DFT results

CdCu2SiS4 (Aem2) was studied in r2SCAN+SOC (remark: doubtful: it includes the strain energy of another functional's geometry), where its energy relative to the I-42m order equals 136.5 meV/atom.

beryllium zinc lead arsenide (BeZnPb2As4) (C2) was studied in DFT-PBEsol, where its energy relative to the I-42m order equals -3.415 meV/atom.

Within DFT (r2SCAN), ZnCu2GeS4 (Aem2) is found to have an energy relative to the I-42m order of 3.590 meV/atom.

Within TM, CdCu2SiTe4 (Ama2) (remark: doubtful: it includes the strain energy of another functional's geometry) is found to have an energy relative to the I-42m order of 31.33 meV/atom.